Calculated properties

[PBEsol ΔSCF on r²SCAN+rVV10 geometries] bare α-Al2O3(0001), S atom (in SH; bonded to H, and to Al of the surface) of reacted H2S (split into SH (on Al) and H (on O)), coverage 0.73 per nm² (remark: its lab check passed, but had no case like this; other products may be lower): BE(S 2p3/2) relative to E_vac of the surface prior to adsorption (single-line experimental calibration) = 167.03 eV
[CCSD(T)//ωB97X-D3(BJ)] electron-induced loss of a singly charged bromine cation from gas-phase CFCl2Br leaving neutral CFCl2 and 2 free electrons: thermochemical threshold at 0 K = 14.19 eV